{"formula": "non-crystalline InGaZnO4 formed by cooling at 3 kelvin per picosecond", "case": "In atom (bonded to 5 O; 2.78 Å from the defect) at interstitial H (charge +1; as a hydroxyl; nearest metals Zn at 2.4 Å, Zn at 2.5 Å, In at 2.6 Å, In at 2.8 Å and Ga at 3.3 Å)", "xc": "r2SCAN", "remark": "not checked against measurements; a learned potential made the glass; without the cell's charged background, about 0.2 eV higher per unit of positive charge; with the core hole its sign may differ", "In 1s binding energy shift in the initial-state approximation, relative to the In mean in the pristine film [eV]": 0.58, "defect-induced initial-state shift in the In 1s binding energy of the same atom [eV]": 0.34}